r²SCAN+rVV10 gives Rh2Pt7 in C2/m, No. 12 an average volume per atom of 14.8 A^3/atom.